Calculated properties

Task: estimate the RPBE result for adsorbed N₂H₄ on clean Pnma NiSi(010), with b the shortest cell edge (molecular adsorption, coverage 0.89 nm⁻²) (remark: the thin slab distorts; the surface is metastable, as it has a lower form; at best metastable, as a reacted form is lower in r2SCAN+rVV10).
Answer: shortest bond from adsorbate N to surface Si 2.00 Å